{"compound": "rhombohedral ordered Rb₂S₀.₅Se₀.₅", "space_group": "R3̄m, rhombohedral", "system": "neutral Se-on-S antisite (Se_{S}), 24-atom cell", "method": "HSE06 hybrid DFT", "mean outward shift of the defect site's first shell of neighbours [Å]": 0.056, "largest shift of a host atom [Å]": 0.059}
{"compound": "Pt5AlSi", "space_group": "P4/mmm", "system": "neutral Si vacancy, 28-atom cell", "method": "GGA-PBEsol", "density of states within about 0.4 eV of the Fermi level [states/eV per atom]": 0.645}
{"compound": "orthorhombic GaBP₂", "space_group": "Pmc2₁, orthorhombic", "system": "Ge on the P site (Ge_{P}) (site 2 of 2), 1 in 16", "method": "HSE06 hybrid DFT", "theoretical widest gap near the Fermi level [eV]": 0.235, "theoretical gap between filled and empty levels [eV]": 0.000}
{"compound": "In4SbSe3", "space_group": "I4/mmm", "method": "DFT-LDA", "density of states within about 0.2 eV of the Fermi level [states/eV per atom]": 0.357}